Simulation summary

compound; symmetry; case; theory; result; expt.
ScBi2FeO6; R3; biaxial ε∥ = +1.2%, (0001) plane; PBEsol; out-of-plane strain ε⊥ for the (0001) orientation -1.008 %; -
NiFe; R-3m; -; PW91; "electronic density of states near the Fermi level (within about 0.2 eV) 0.896 states/eV per atom; average band velocity magnitude at EF 3.542 10⁵ m/s; spin polarization ratio near the Fermi energy -47.35 %; maximum site-projected spin moment 2.459 Bohr magnetons"; Fe0.5Ni0.5 (alloy, Fm-3m): ordered moment = 2.54 μB (single crystal, for Fe, 300 K, disordered, neutron scattering)